Calculated properties

Within r2SCAN, a Si dangling bond (backed by two O and one Si) with Al in place of the Si near the interface of SiO2 on Si(001) (model 2) (0.9 Å into the amorphous SiO2 from interface 1) (remark: one site in one model; shallow levels aren't counted; the defect moves or rebonds away from this site; the carrier is trapped on other atoms nearby) is found to have a charge state of lowest formation energy with EF at the silicon valence band edge of 0.00 e and a q(EF = EC), Si of -1 e. (Ca, Hf) co-doped layered hexagonal AlN with 16.7% Ca and 16.7% Hf on the cation sites, layers held flat (clamped to the wurtzite phase's (0001) plane at 0% biaxial strain, one quasi-random Al32Ca8Hf8N48 cell) was studied in r2SCAN+rVV10, where its effective coordination number of N equals 3.2 and its average bond length of N equals 1.902 Å. An O atom (bonded to 3 Ga; 3.69 Å from the defect) at interstitial H (charge -1; as H on metal; nearest metals Ga at 1.7 Å, Ga at 2.0 Å, In at 3.1 Å, In at 3.1 Å and In at 3.3 Å) in amorphous In-Ga oxide (In:Ga = 1:1) was studied in HSE06 on r2SCAN geometries (remark: such values missed their lab check; a learned potential made the glass; usually not the lowest form at this charge), where its ¹⁷O quadrupolar coupling constant C_Q equals 5.21 MHz. Within harmonic transition-state theory on optB88-vdW//rev-vdW-DF2, the reaction Mo(CH2CHCH2)Cp(CO)2* → Mo(cyclo[CCHCHCHCH])(CH2CHCH2)(CO)2* + H* on Mo(321) precovered with 10.8 O per nm² (1.67 nm² cell) (remark: the same calculation in rev-vdW-DF2 missed its lab check on clean surfaces' barriers; an adsorbed state may be short-lived; it may split as it lands; the barrier may be far too high, as the path may not begin at the reactant's lowest pose; may be too fast, as any rise to the separated fragments isn't counted) is found to have a log10 kf(200 °C) in s⁻¹ of 0.7, a log10 kf(300 °C) in s⁻¹ of 2.3 and a log10 kf(400 °C) in s⁻¹ of 3.5. an O vacancy near the interface of HfO2 on GaAs(110) (3.2 Å into the amorphous HfO2 from interface 1, the upper (110) face of GaAs against HfO2, at a site bonded to 4 Hf) was studied in r2SCAN (remark: one site in one model; shallow levels aren't counted; a lower structure may be missing), where its stable charge state at the VBM of GaAs equals 2 e and its stable charge state at the CBM of GaAs equals 0.00 e. Within r2SCAN ΔSCF on r2SCAN+rVV10 geometries, a Cl atom (in ClSi; bonded to Si) of reacted SiCl4 (split into ClSi (on Ta) and 3 × Cl (on Ta)) on clean Ta(110) (coverage 0.81 per nm²) (remark: its lab check passed, but had no case like this; other products may be lower) is found to have a BE(Cl 2p3/2) relative to the Fermi edge with single-line experimental calibration of 198.88 eV. A Ga atom (bonded to 6 O; to 5 O without the defect; 2.53 Å from the defect) at an O vacancy holding two H (charge +2; as one H on metal and a hydroxyl; the missing O was bonded to 1 In, 1 Ga and 2 Zn; nearest metals Zn at 1.9 Å, Zn at 2.0 Å, Ga at 2.2 Å, In at 2.4 Å and Ga at 3.5 Å) in In-Ga-Zn oxide (amorphous, 1:4:1 metal atomic ratio) was studied in LAK on r2SCAN geometries (remark: such values missed their lab check; a learned potential made the glass; the structure isn't a minimum in HSE06), where its ⁷¹Ga quadrupolar coupling constant C_Q equals -40.4 MHz. Within PBEsol at r2SCAN's lattice, the N–N complex (N_O–N_O) in MgO (charge +4, C2v symmetry, local vibrational mode: the only one, mainly a stretch of N-N) (remark: its lab check passed, but had no case like this) is found to have a harmonic vibrational wavenumber of 2034 cm⁻¹.